Calculated properties

Calculations on Zr2Tc in I4/mmm, No. 139 with GGA-PBEsol yield a line resistivity at 8 nm linewidth and 300 K (square cross-section) of 43.7 micro-ohm cm.

Calculations on hexagonal PtPb with GGA-PBEsol yield a line resistivity at 8 nm linewidth and 300 K (square cross-section) of 23.5 micro-ohm cm.

Calculations on BaAuSi in P63/mmc with GGA-PBEsol yield a line resistivity at 8 nm linewidth and 300 K (square cross-section) of 35.4 micro-ohm cm.

Calculations on TaH in P4/nmm with GGA-PBEsol yield a line resistivity at 8 nm linewidth and 300 K (square cross-section) of 26.9 micro-ohm cm.

Calculations on Ti2CS in P63/mmc with GGA-PBEsol yield a line resistivity at 8 nm linewidth and 300 K (square cross-section) of 42.0 micro-ohm cm.

Calculations on Ba3Ir4Si4 in I-43m, No. 217 with GGA-PBEsol yield a line resistivity at 8 nm linewidth and 300 K (square cross-section) of 110.4 micro-ohm cm.

Calculations on PtAlO2 in R-3m, No. 166 with GGA-PBEsol yield a line resistivity at 8 nm linewidth and 300 K (square cross-section) of 9.6 micro-ohm cm.

With GGA-PBEsol, we obtain for RhAuZn2 in P4/mmm, No. 123 a line resistivity at 8 nm linewidth and 300 K (square cross-section) of 21.6 micro-ohm cm.

Calculations on Li3Pd2Pt in P-3m1, No. 164 with GGA-PBEsol yield a line resistivity at 8 nm linewidth and 300 K (square cross-section) of 8.0 micro-ohm cm.

Calculations on Sr2Ga2I in P63/mmc, No. 194 with GGA-PBEsol yield a line resistivity at 8 nm linewidth and 300 K (square cross-section) of 91.8 micro-ohm cm.

With GGA-PBEsol, we obtain for Li2AgIn in F-43m a line resistivity at 8 nm linewidth and 300 K (square cross-section) of 19.3 micro-ohm cm.

With GGA-PBEsol, we obtain for Li2BeSi in R-3m, No. 166 a line resistivity at 8 nm linewidth and 300 K (square cross-section) of 41.8 micro-ohm cm.